First-principles data

Q: What does r2SCAN+U give for MnSe2O5 (Pbcn)?
A: The shear modulus G is 27.4 GPa, the tensile modulus is 71.1 GPa, the Poisson ratio (ν) is 0.30, the calculated density is 4.22 g cm⁻³, the bulk modulus (K) is 58.1 GPa and the universal anisotropy is 0.60.
As measured, it has a density of 4.2 g/cm³ (ZnSe2O5 type, single crystal).